[HSE06 on r2SCAN geometries] underdense amorphous InGaZnO4 of density 5.24 g/cm³, O atom (bonded to 1 Ga and 2 Zn; to 1 In, 1 Ga and 1 Zn without the defect; 3.25 Å from the defect) at interstitial H (charge +1; as a hydroxyl; nearest metals Zn at 2.6 Å, Zn at 2.6 Å, In at 2.8 Å, In at 2.9 Å and Ga at 3.2 Å) (remark: such values missed their lab check; a learned potential made the glass): electric quadrupole coupling constant C_Q of the O-17 nucleus = 5.31 MHz